Simulation summary

formula; case; theory; d_Cl-In (new bond, product) [Å]
fluorinated bixbyite In2O3(111) with 3.4 F/nm²; ligand transfer F* + BCl3 → Cl* + BFCl2, which hands Cl to a top In atom (originally bonded to 3 O and 3 F), A = 1.78 nm² per surface cell; r²SCAN+rVV10; 2.62
InF3(01-12); ligand transfer F* + SiCl2(CH3)2 → Cl* + SiFCl(CH3)2, which hands Cl to a top In atom (originally bonded to 6 F), 1.17 nm² cell; r²SCAN+rVV10; 2.55